Calculated properties

r²SCAN gives B₄MoNbW₂ [Amm2, No. 38] a C_abs/V of a small sphere in water (400–700 nm) of 15 μm²/μm³ and a C_abs/V of a small sphere in water (700–1350 nm) of 4.1 μm²/μm³.
r²SCAN gives AgGa₂Y₃ [P3̄m1, No. 164] a C_abs/V of a small sphere in water (400–700 nm) of 15 μm²/μm³ and a C_abs/V of a small sphere in water (700–1350 nm) of 5.0 μm²/μm³.